Simulation summary

the reaction Si2H6* → 2 SiH3* on Mo(110) precovered with 1.7 (CH3)3CN per nm², 1.75 nm² cell
functional: harmonic transition-state theory on RPBE//rev-vdW-DF2
remark: the path may rise further; only an estimate, as no saddle converged; further bonds break past the saddle
log10 γ (reaction probability per gas-phase collision with the surface, no blocking by the layer, 300 °C): -15.9

splitting of surface-bound HCOOH into surface-bound HCOO and H on the ruthenium (0001) surface already carrying 1.3 cyclopentadienyl ligands per square nanometer, 1.59 nm² surface supercell
functional: harmonic transition-state theory on r2SCAN+rVV10//rev-vdW-DF2
remark: the same calculation in rev-vdW-DF2 missed its lab check on clean surfaces' barriers; any barrier to entering the layer is left out
log10 γ (reaction probability per gas-phase collision with the surface, no blocking by the layer, 300 °C): 0.0

the reaction HCOOH* → CHOH* + O* on Rh(211) precovered with 1.7 (MeCp) per nm², 1.78 nm² cell
functional: harmonic transition-state theory on RPBE//rev-vdW-DF2
remark: the layer has a lower arrangement that the search missed; any barrier to entering the layer is left out
log10 γ (reaction probability per gas-phase collision with the surface, no blocking by the layer, 300 °C): -11.3